When CsRbV2N4 (F-43m) is calculated with vdW-DF3-opt2, the CBM effective mass is 0.22 mₑ. When SnSi3O8 (Immm) is calculated with DFT-PBEsol, the CBM effective mass is 0.34 mₑ. When Mg3Zn2Se5 (R-3m) is calculated with PBEsol+U, the CBM effective mass is 0.23 mₑ. When Na3HF2 (P-3m1) is calculated with DFT (LDA), the CBM effective mass is 0.54 mₑ. When YScIn2N4 (P2/m) is calculated with mBJ, the CBM effective mass is 0.49 mₑ. We ran DFT (r2SCAN) on LiMgP (R-3m) and found that its CBM effective mass is 0.32 mₑ. When Cu2AlGaSTe3 (P1) is calculated with DFT (r2SCAN), the CBM effective mass is 0.26 mₑ. When Ba2CuO2F (R-3m) is calculated with DFT-PBEsol (remark: doubtful), the CBM effective mass is 1.25 mₑ. When Li2MgCdN2 (R3m) is calculated with DFT-PBEsol, the CBM effective mass is 0.11 mₑ. When Mg2Bi2S4IBr (Cm) is calculated with DFT (LDA), the CBM effective mass is 0.34 mₑ. We ran DFT (r2SCAN) on ScAgOSe (P4/nmm) and found that its CBM effective mass is 0.28 mₑ. When Mg2HgZn5S8 (P3m1) is calculated with r²SCAN+rVV10, the CBM effective mass is 0.25 mₑ. When Sr3Ca5N4F4 (Cm) is calculated with DFT (r2SCAN), the CBM effective mass is 0.41 mₑ. We ran optB88-vdW on Cs2Au2ZrS3Se (P1) and found that its CBM effective mass is 0.29 mₑ. When Na2TeBr4I2 (C2/m) is calculated with optB86b-vdW, the CBM effective mass is 0.76 mₑ. We ran TM on TlHSe (I4mm) (remark: doubtful) and found that its CBM effective mass is 0.46 mₑ. When Cu2ZnCl4 (I-42m) is calculated with DFT-PBEsol, the CBM effective mass is 0.32 mₑ. We ran DFT (r2SCAN) on RbKZn2P2 (P-3m1) (remark: doubtful) and found that its CBM effective mass is 0.19 mₑ. When Sn3SiGe (R3m) is calculated with HISS (remark: doubtful: the gap is so narrow that the bands may be inverted), the CBM effective mass is 0.04 mₑ. We ran PBEsol+D3(BJ) on Mg5CdTeS2Se3 (Pmm2) and found that its CBM effective mass is 0.28 mₑ. When SrCaLi2P2 (P-3m1) is calculated with LDA (VWN), the CBM effective mass is 0.47 mₑ. We ran DFT (r2SCAN) on Ba2GaNbO6 (Fm-3m) (remark: doubtful) and found that its CBM effective mass is 1.72 mₑ. We ran DFT (r2SCAN) on Au2Hg2Sc2TeS5 (P1) (remark: doubtful: two programs disagree under PBEsol) and found that its CBM effective mass is 0.82 mₑ. When TiSiO4 (P63mc) is calculated with SCAN, the CBM effective mass is 2.90 mₑ. We ran DFT-PBEsol on In3Al2PAs4 (R3m) and found that its CBM effective mass is 0.04 mₑ. When CsGeO6I (P312) is calculated with WC, the CBM effective mass is 0.66 mₑ. We ran PBEsol+D3(BJ) on InGaAlN3 (Pmm2) and found that its CBM effective mass is 0.15 mₑ. We ran DFT (r2SCAN) on Sr3Se2Te (P-3m1) and found that its CBM effective mass is 0.38 mₑ. We ran DFT (r2SCAN) on Ba3SrMg2P4 (Cm) and found that its CBM effective mass is 0.42 mₑ. We ran hybrid DFT (HSE06) on TaBiO5 (P4/n) and found that its CBM effective mass is 0.48 mₑ. When Sc2InAlN4 (P4mm) is calculated with DFT (r2SCAN), the CBM effective mass is 0.31 mₑ. When Sn3S4Se2 (P3m1) is calculated with PBEsol+SOC, the CBM effective mass is 0.38 mₑ.